1. orthorhombic P₆Sn₂Sr₅ [Pbam]: r²SCAN + SOC (remark: The undoped crystal's own electrons and holes change the coefficient by 10 μV/K or more up to 10¹⁸ per cm³ at 600 K and up to 10¹⁹ at 900 K, and the second set's often at heavier doping and lower temperature too. Those values, of which some even have their sign reversed, hang on the gap, and on giving electrons and holes the same relaxation time. r2SCAN usually makes a gap too narrow. HSE06 gives these bands a gap of 1.02 eV) Seebeck coefficient S of the undoped material at 600 K -204 μV K⁻¹, Seebeck coefficient S of the undoped material at 900 K -176 μV K⁻¹
2. orthorhombic CdCsLuTe₃ [Cmcm]: HSE06 + SOC intrinsic Saa(900 K) -357 μV K⁻¹, intrinsic b-axis thermopower at 900 K 484 μV K⁻¹, intrinsic Seebeck coefficient along the c axis at 900 K 484 μV K⁻¹